DFT results

In2Al2NAs3 in #38, neutral arsenic-site vacancy (site 2 of 2), supercell size: 32 atoms / DFT-HSE06 / density of states within about 0.4 eV of the Fermi energy 0.068 states/eV per atom
nine-layer rhombohedral barium ruthenate, rubidium incorporated on the barium sublattice (site 1 of 2), dopant: Rb, 16.7% / SOGGA / density of states within about 0.4 eV of the Fermi energy 0.573 states/eV per atom
AuCu3-type ScGa3, cadmium incorporated on the gallium sublattice, substitution level 1/24 / vdW-DF2 / density of states within about 0.4 eV of the Fermi energy 0.368 states/eV per atom
ZrSc2Pt3Zn3 in #38 / DFT-r2SCAN / density of states within about 0.4 eV of the Fermi energy 0.662 states/eV per atom / Hill-averaged shear modulus GH 30.76 GPa / Hill Young's modulus EH 85.83 GPa / ScPtZn–ZrPtZn mixing energy (P-62m endmembers as reference) 4.522 meV atom⁻¹ / VRH Poisson's ratio 0.395 / longitudinal wave speed cL in a polycrystal 4.154 km s⁻¹
ordered AgBr0.5Cl1.5 in #6 / rev-vdW-DF2 / density of states within about 0.4 eV of the Fermi energy 0.637 states/eV per atom
YPd6Sb4 in #187, phosphorus incorporated on the antimony sublattice (6-fold site), substitution level 1/12 / DFT-r2SCAN / density of states within about 0.4 eV of the Fermi energy 0.422 states/eV per atom
Y4InS3 in #139 / DFT-r2SCAN / density of states within about 0.4 eV of the Fermi energy 0.267 states/eV per atom / Hill-averaged shear modulus GH 48.80 GPa / Hill Young's modulus EH 121.3 GPa / elastic stiffness c11 185.4 GPa / elastic stiffness c12 25.22 GPa / elastic stiffness c13 23.31 GPa
Pd7Cu in #225, neutral palladium-site vacancy (next to 2 Cu and 10 Pd), supercell size: 32 atoms / DFT-HSE06 (remark: doubtful) / density of states within about 0.4 eV of the Fermi energy 0.900 states/eV per atom
Sr2PdAg3Sb4 in #115, nickel incorporated on the silver sublattice (5-fold site), dopant: Ni, 16.7% / HSE12 / density of states within about 0.4 eV of the Fermi energy 0.306 states/eV per atom
MoAl5 in #167, tungsten incorporated on the molybdenum sublattice, substitution level 1/8 / optB88-vdW / density of states within about 0.4 eV of the Fermi energy 0.255 states/eV per atom
Y2HfP3 in #164, erbium incorporated on the yttrium sublattice, substitution level 1/8 / DFT-PBEsol / density of states within about 0.4 eV of the Fermi energy 0.462 states/eV per atom / spin polarization near the Fermi level -47.03 % / total magnetic moment per cell 2.507 Bohr magnetons / highest spin moment of any atom 2.538 Bohr magnetons
Co2HfSi2 in #139 / DFT-HSE06 / density of states within about 0.4 eV of the Fermi energy 0.289 states/eV per atom